First-principles data

r2SCAN gives W2Ir2PtB5 (Imm2) a bulk resistivity times mean free path along the axis where the product is largest of 31.7 ×10⁻¹⁶ Ω m². r2SCAN+U gives Zn2CrWO6 (P2_1/c) a rigidity modulus of 98.3 GPa, a Young's modulus of 256 GPa, a Poisson's ratio of 0.30, a ρ_calc of 7.57 g/cc, a B of 217 GPa and a universal anisotropy index A^U of 0.18.